r²SCAN+rVV10 predicts that Mg2AlAsN4 (I-4) has a volumetric mass density of 3.74 g/cm^3, a decomposition energy ΔEd (compound minus competing phases) of 11 meV/atom and a cohesive energy of the solid of 4.64 eV per atom.
HSE06 gives LaAlSiO (P4/nmm, #129) a volumetric mass density of 4.51 g/cm^3 and a decomposition energy ΔEd (compound minus competing phases) of 120 meV/atom.
r2SCAN gives Li3Ca4NbSi4 (P-43m) a volumetric mass density of 2.24 g/cm^3, a decomposition energy ΔEd (compound minus competing phases) of 237 meV/atom and a cohesive energy of the solid of 3.45 eV per atom.
r2SCAN predicts that Sr2BiO (P4/nmm, #129) has a volumetric mass density of 5.82 g/cm^3, a decomposition energy ΔEd (compound minus competing phases) of 149 meV/atom, a cohesive energy of the solid of 4.03 eV per atom and a DOS at the Fermi level of 0.54 per eV per atom.
r2SCAN gives ordered Cd0.5Zn0.5Se (P-4m2, #115) a volumetric mass density of 5.44 g/cm^3, a decomposition energy ΔEd (compound minus competing phases) of 15 meV/atom and a cohesive energy of the solid of 2.69 eV per atom.
r²SCAN+rVV10 gives ZnBeS2 (P-4m2, #115) a volumetric mass density of 3.43 g/cm^3, a decomposition energy ΔEd (compound minus competing phases) of 31 meV/atom and a cohesive energy of the solid of 4.01 eV per atom.
optB86b-vdW predicts that GeSe2 (P-3m1) has a volumetric mass density of 5.56 g/cm^3, a decomposition energy ΔEd (compound minus competing phases) of 79 meV/atom and a DOS at the Fermi level of 0.33 per eV per atom. In experiments on GeSe2 (orthorhombic), the density is 4.345 g/cm³.
r²SCAN+rVV10 predicts that AlTeF (Pbca, #61) has a volumetric mass density of 4.02 g/cm^3, a decomposition energy ΔEd (compound minus competing phases) of 217 meV/atom and a cohesive energy of the solid of 4.19 eV per atom.
r2SCAN predicts that Pd5Au2O8 (Fdd2, #43) has a volumetric mass density of 8.81 g/cm^3 and a cohesive energy of the solid of 3.73 eV per atom.
r²SCAN+rVV10 predicts that MgGa2Ge2As2 (R-3m, #166) has a volumetric mass density of 5.08 g/cm^3, a decomposition energy ΔEd (compound minus competing phases) of 50 meV/atom, a cohesive energy of the solid of 3.46 eV per atom and a DOS at the Fermi level of 0.06 per eV per atom.
r2SCAN predicts that TiSn7O16 (Cmmm) has a volumetric mass density of 6.61 g/cm^3, a decomposition energy ΔEd (compound minus competing phases) of 13 meV/atom and a cohesive energy of the solid of 5.08 eV per atom.
r²SCAN+U predicts that CrTiVO6 (Pc, #7) has a volumetric mass density of 4.49 g/cm^3 and a decomposition energy ΔEd (compound minus competing phases) of 42 meV/atom.
r2SCAN predicts that Ni2SiO6 (P-31m, #162) has a volumetric mass density of 5.49 g/cm^3, a decomposition energy ΔEd (compound minus competing phases) of 240 meV/atom and a cohesive energy of the solid of 4.81 eV per atom.
r2SCAN gives Ni20Cd9 (P321, #150) a volumetric mass density of 8.94 g/cm^3, a decomposition energy ΔEd (compound minus competing phases) of 86 meV/atom, a cohesive energy of the solid of 3.47 eV per atom and a DOS at the Fermi level of 0.89 per eV per atom.
r²SCAN+U predicts that Au3Cr7O12 (P63/mcm, #193) has a volumetric mass density of 7.75 g/cm^3.
r2SCAN predicts that Mn2AsTe (P-6m2, #187) has a volumetric mass density of 6.22 g/cm^3, a decomposition energy ΔEd (compound minus competing phases) of 124 meV/atom, a cohesive energy of the solid of 3.30 eV per atom and a DOS at the Fermi level of 0.41 per eV per atom.
r²SCAN+U gives Cu3TaO4 (I23, #197) a volumetric mass density of 6.77 g/cm^3 and a decomposition energy ΔEd (compound minus competing phases) of 104 meV/atom.
r2SCAN gives AgHgZnInSeS3 (Pc) a volumetric mass density of 5.65 g/cm^3, a decomposition energy ΔEd (compound minus competing phases) of 29 meV/atom and a cohesive energy of the solid of 2.89 eV per atom.
r²SCAN+D4 predicts that BiSbS3 (Pnma, #62) has a volumetric mass density of 5.68 g/cm^3 and a decomposition energy ΔEd (compound minus competing phases) of 2 meV/atom.
r2SCAN gives ZrTaSiBO8 (I-4m2, #119) a volumetric mass density of 6.15 g/cm^3, a decomposition energy ΔEd (compound minus competing phases) of 89 meV/atom and a cohesive energy of the solid of 7.02 eV per atom.
r²SCAN+rVV10 predicts that HgCd3Ga4As4S4 (Pm, #6) has a volumetric mass density of 5.46 g/cm^3, a decomposition energy ΔEd (compound minus competing phases) of 30 meV/atom and a cohesive energy of the solid of 3.13 eV per atom.
r2SCAN predicts that Th3Ni3Sb4 (I-43d, #220) has a volumetric mass density of 10.15 g/cm^3, a decomposition energy ΔEd (compound minus competing phases) of -184 meV/atom and a cohesive energy of the solid of 5.20 eV per atom.
r²SCAN+rVV10 gives NaSc2S3 (P-3m1) a volumetric mass density of 3.05 g/cm^3, a decomposition energy ΔEd (compound minus competing phases) of 2 meV/atom, a cohesive energy of the solid of 5.21 eV per atom and a DOS at the Fermi level of 0.27 per eV per atom.
r2SCAN predicts that Pt8Ir2Te3Se17 (Pm, #6) has a volumetric mass density of 8.61 g/cm^3 and a cohesive energy of the solid of 4.07 eV per atom.